Computed values

C (Fd-3m), interstitial C, charge +1, spin 1/2, about D2 symmetry, nucleus: C with 4 C at 1.52 to 1.54 Å, 4.64 Å from the atom with the most spin, mean of 4 alike
functional: PBEsol on HSE06 geometries
isotropic ¹³C hyperfine coupling constant: 3.28 MHz
¹³C anisotropic hyperfine parameter b (A∥ = a + 2b): 0.52 MHz
net unpaired spin inside the atomic Voronoi polyhedron: 0.004 electrons

4H-SiC (P63mc), O on C's site next to a vacancy of Si, 4H polytype, charge +1, spin 3/2, on the hexagonal site of C and the quasi-cubic site of Si, about Cs symmetry, nucleus: C with 4 Si at 1.88 to 1.90 Å, 2.9 Å from the atom with the most spin, mean of 4 alike
functional: HSE06
remark: a state with opposed spins is lower; not HSE06's ground state
isotropic ¹³C hyperfine coupling constant: 6.97 MHz
¹³C anisotropic hyperfine parameter b (A∥ = a + 2b): 1.60 MHz
net unpaired spin inside the atomic Voronoi polyhedron: 0.044 electrons
site-projected net spin of s character (PAW sphere): 0.004 electrons
p contribution to the site's PAW-sphere spin magnetisation: 0.024 electrons